Simulation summary

Ru(0001), with a quarter layer of O in hcp hollows (2×2), O atom (bonded to C and Hf, and to Ru of the surface; one of 2 alike) of intact adsorbed Hf(OMe)4, coverage 0.99 per nm² by r²SCAN ΔSCF on r²SCAN+rVV10 geometries (remark: not checked against measurements) → core-level O 1s binding-energy shift (relative to O bonded to C and Hf in gaseous Hf(OMe)4, after adding the adsorbate-free surface's work function) -0.82 eV, initial-state part of the O 1s shift (relative to O bonded to C and Hf in gaseous Hf(OMe)4, after adding the adsorbate-free surface's work function) 1.78 eV, final-state (screening) part of the O 1s shift (relative to O bonded to C and Hf in gaseous Hf(OMe)4, after adding the adsorbate-free surface's work function) -2.60 eV
the gas-phase dissociation OsO2Cl → OsOCl + O by CCSD(T)//ωB97X-D3(BJ) (remark: not checked against measurements; some of this molecule's thresholds have a large triples correction; includes a large, rough spin-orbit shift) → bond dissociation energy (BDE) at 0 K 5.95 eV
H interstitial defect in a low-density amorphous InGaZnO₄ network (5.24 g cm⁻³), averaged across sites by HISS (remark: a learned potential made the glass; not checked against measurements) → (+1/-1) transition level below the conduction band minimum (only hydride configurations counted for charge -1) -0.43 eV
Mn_Ti–V_O at the 180° (100) DW in t-PbTiO₃, ab plane clamped to a SrTiO₃ substrate, net defect charge 0, positions (0.5, 0.5, 0.5) and (0.5, 0.5, 0) in the non-polar parent unit cell, 65 Å² of wall per defect pair, wall kept flat as it moves by r²SCAN+rVV10 (remark: not checked against measurements; the defect partly reverses its neighbours; the wall slides freely from some places) → E_a for domain-wall motion past the defect (overall, easy direction) 0.404 eV, ΔE_barrier for the DW to pass the defect, overall, harder direction 0.647 eV